formula  space group  theory  calculated E_gap [eV]
orthorhombic Cl1 O8 Si2 Y3  Pnma, #62  HSE06  6.32